Crystal, System, Theory, Remark, Result
amorphous oxide of In and Ga in the atomic ratio 3:1, "O atom (bonded to 2 In and 2 Ga; 3.83 Å from the defect) at interstitial H (charge -1; as H on metal; nearest metals In at 1.8 Å, In at 2.2 Å, In at 2.5 Å, In at 3.0 Å and In at 3.1 Å)", LAK on r²SCAN geometries, "such values missed their lab check; a learned potential made the glass; usually not the lowest form at this charge; the sign means little, as η is near 1", quadrupole coupling C_Q of ¹⁷O -2.95 MHz
amorphous InGaZnO4 with a low mass density of 5.53 g cm⁻³, "O atom (bonded to 2 In and 1 Ga; to 1 In, 1 Ga and 1 Zn without the defect; 2.45 Å from the defect) at interstitial H (charge +1; as a hydroxyl; nearest metals Zn at 2.6 Å, In at 2.7 Å, In at 2.8 Å, Ga at 3.2 Å and Ga at 3.2 Å)", DFT (r2SCAN), such values missed their lab check; a learned potential made the glass; includes a lasting rearrangement of the glass, quadrupole coupling C_Q of ¹⁷O 6.10 MHz; field-gradient asymmetry η 0.61
"amorphous multicomponent oxide with In, Ga and Zn cations in a mole ratio of 2:1:2", "O atom (bonded to 2 In and 2 Zn; to 2 In and 1 Zn without the defect; 3.61 Å from the defect) at interstitial H (charge -1; as H on metal; nearest metals Zn at 1.8 Å, In at 1.9 Å, Zn at 2.4 Å, In at 3.3 Å and Zn at 3.4 Å)", LAK on r²SCAN geometries, "such values missed their lab check; a learned potential made the glass; usually not the lowest form at this charge; the sign means little, as η is near 1", quadrupole coupling C_Q of ¹⁷O -2.17 MHz
"amorphous multicomponent oxide with In, Ga and Zn cations in a mole ratio of 3:1:1", "O atom (bonded to 4 In at 2.12 to 2.29 Å), defect-free, melt-quenched sample 3", r²SCAN with semicore states, such values missed their lab check; a learned potential made the glass, quadrupole coupling C_Q of ¹⁷O 2.89 MHz